First-principles data

an O vacancy with added 2 F near the interface of amorphous ZrO2 on amorphous SiO2, 0.3 Å into the amorphous ZrO2 from interface 1
functional: DFT-HSE06
remark: one site in one model; a lower structure may be missing; not checked against measurements
binding energy (positive if bound) relative to 2 separate atoms of interstitial F 4.9 Å into the amorphous SiO2 (Fermi level at the VBM of amorphous ZrO2): 5.51 eV
binding energy (positive if bound) relative to 2 separate atoms of interstitial F 4.9 Å into the amorphous SiO2 (Fermi level at mid-gap of amorphous ZrO2): 5.51 eV